Calculated properties

Crystal	Symmetry	Theory	Correction by AFQMC to the cohesive energy [eV per atom]
GaNbO4	C2/m	AFQMC on cohesion (against r2SCAN)	0.01